Simulation summary

At the r²SCAN level, a Zn atom (bonded to 4 O; 3.52 Å from the defect) at an O vacancy holding one H (charge +1; as H on metal; the missing O was bonded to 1 In, 1 Ga and 1 Zn; nearest metals Ga at 2.0 Å, Zn at 2.0 Å, In at 2.5 Å, Zn at 3.2 Å and In at 3.4 Å) in amorphous InGaZnO4 (remark: not checked against measurements; a learned potential made the glass; without the cell's charged background, about 0.2 eV higher per unit of positive charge; with the core hole its sign may differ) shows a Zn 1s BE shift (initial state only) vs. mean Zn BE of the defect-free film of -0.46 eV and an initial-state Zn 1s core-level binding energy shift relative to the same atom in the defect-free structure of -0.54 eV.
According to r²SCAN, a Zn atom (bonded to 5 O; to 4 O without the defect; 3.76 Å from the defect) at interstitial H (charge -1; as H on metal; nearest metals Ga at 1.6 Å, Zn at 1.9 Å, Zn at 2.6 Å, Ga at 2.7 Å and Ga at 3.1 Å) in amorphous oxide with a metal composition of In:Ga:Zn = 1:3:6 (remark: not checked against measurements; a learned potential made the glass; usually not the lowest form at this charge; without the cell's charged background, about 0.2 eV higher per unit of positive charge; with the core hole its sign may differ) has a Zn 1s BE shift (initial state only) vs. mean Zn BE of the defect-free film of -0.32 eV and an initial-state Zn 1s core-level binding energy shift relative to the same atom in the defect-free structure of -0.14 eV.
According to r²SCAN, a Zn atom (neighbours O at 2.04, 2.06, 2.06, 2.15 and 2.17 Å; nearest metal Zn at 2.66 Å) in a-InZnO (In:Zn = 1:3) (quenched sample no. 3, free of defects) (remark: not checked against measurements; a learned potential made the glass) has a Zn 1s BE shift (initial state only) vs. mean Zn BE of the defect-free film of 0.20 eV.
At the r²SCAN level, a Zn atom (bonded to 5 O; 2.37 Å from the defect) at interstitial H (charge +1; as a hydroxyl; nearest metals Ga at 2.3 Å, Zn at 2.4 Å, Ga at 2.5 Å, Ga at 2.9 Å and In at 3.3 Å) in amorphous oxide with a metal composition of In:Ga:Zn = 2:1:2 (remark: not checked against measurements; a learned potential made the glass; includes a lasting rearrangement of the glass; without the cell's charged background, about 0.2 eV higher per unit of positive charge; with the core hole its sign may differ) shows a Zn 1s BE shift (initial state only) vs. mean Zn BE of the defect-free film of 0.34 eV and an initial-state Zn 1s core-level binding energy shift relative to the same atom in the defect-free structure of 0.03 eV.